DFT results

- zinc-blende SiGe (space group F-43m), As substituting for Ge, 1 in 16: revPBE (remark: doubtful) net spin moment of the cell 0.282 μB, largest spin moment on one atom 0.019 μB
- orthorhombic ZnSiO3 (space group #72): r²SCAN+D4 theoretical widest gap near the Fermi level 4.048 eV, theoretical gap between filled and empty levels 4.048 eV